[SevenNet-l3i5+D3(BJ) (machine-learned potential)] monoclinic Mo₄S₄SeTe₃ (space group No. 8), +1.6% biaxial strain in the (100) plane, other dimensions held: ΔE vs. the undeformed cell = 5.894 meV per atom, average in-plane stress (tensile positive) = 2.870 GPa
[PBEsol] rhombohedral Cd₂STe (space group No. 160), +3% uniaxial strain along [1-100]: cell length a = 4.438 angstrom, unit-cell parameter c = 42.49 angstrom, ρ_calc = 5.405 g/cm³, mean distance to the closest neighbouring atom = 2.626 angstrom, minimum first-shell distance around Cd = 2.519 angstrom, distance from Cd to its farthest first-shell neighbor = 2.812 angstrom
[PBE] scheelite-type PbWO4 (space group I41/a) (remark: doubtful: it includes the strain energy of another functional's geometry): formation energy per atom = -1.93 eV per atom; vs lab value: formation enthalpy = -1121 kJ/mol, or -1.936 eV/atom (tetragonal)
[PBE] orthorhombic NbCoAl (space group No. 38): density of states N(E) averaged over approximately E_F ± 0.4 eV = 0.936 states/eV per atom
[HSE03] trigonal Mn₂PI (space group No. 156): magnetic moment = 0.00 μB/atom
[r2SCAN] trigonal SnSi₇C₈ (space group No. 156): wavenumber of the lowest-lying optical phonon at the Brillouin zone centre (negative if imaginary) = 80.75 cm^-1, one-third of the trace of the high-frequency dielectric tensor = 6.948, static refractive index n(0) averaged over directions = 2.636, birefringence Δn (n_e − n_o) = 0.079
[r2SCAN+D3(BJ)] In2Ga2Se3Te (space group P3m1), -2.4% biaxial strain in the (0001) plane: calculated VBM–CBM gap = 1.16 eV
[r2SCAN+rVV10] rhombohedral Zn₃GeO₄ (space group No. 160), +1% biaxial strain in the (0001) plane: calculated minimum vertical band gap = 0.989 eV